Calculated properties

Compound  Space group  System  Functional  Remark  Result
B2NP  R3m  (11-20) surface, 5.8 Å film  PBE  -  E_vac − E_VBM 5.4 eV
monoclinic WMo2S6  Cm  bismuth substituting for molybdenum (BiMo) (site 2 of 2), substituted fraction x = 1/6  PBE+D3(BJ)  doubtful: the moment doesn't fit the electron count, so bands are partly filled on this k-mesh  computed energy gap between occupied and unoccupied states 0.000 eV